Formula, System, Theory, Remark, Bader partial charge q of the Zr reaction center in the transition state [e], Bader partial charge q of the N reaction center in the transition state [e]
α-cristobalite SiO₂(101) at a hydroxyl coverage of 4.9 nm⁻² (one OH per silanol Si), "reaction O-Zr(NMe2)3* + H2 → O-ZrH(NMe2)2* + HNMe2 (co-reactant's ligand exchange; following O-H* + Zr(NMe2)4 → O-Zr(NMe2)3* + HNMe2; the grafted Zr is bonded to one O and one OH of the surface), 1.63 nm² supercell", r2SCAN+rVV10, the starting surface has a lower form; charges from the smooth valence density, 2.42, -1.22